{"compound": "gold gallium carbide (Au2Ga2C3)", "space_group": "R3m", "system": "constrained to the Au2Al2C3 lattice", "method": "DFT-r2SCAN", "mean NN distance [Å]": 1.997, "mean distance between the Ga site and its first-shell neighbors [Å]": 2.084}
{"compound": "CBr4", "space_group": "I-42m", "method": "HSE06+D3", "a [Å]": 6.003, "cell length c [Å]": 9.298, "theoretical density [g/cm3]": 3.287, "mean NN distance [Å]": 1.931, "shortest Br–X distance (X in the first shell) [Å]": 1.931, "d_max from Br to its first coordination shell [Å]": 1.931, "measured": "CBr4 (C2/c): density = 3.42 g/cm³"}
{"compound": "lead vanadium oxide (Pb2V3O8)", "space_group": "C2/m", "method": "DFT-HSE06", "net magnetization [μB/atom]": 0.23}
{"compound": "potassium copper gold bromide (K2CuAuBr6)", "space_group": "I4/mmm", "method": "DFT-PBEsol", "mean atomic volume [Å³ per atom]": 29.5}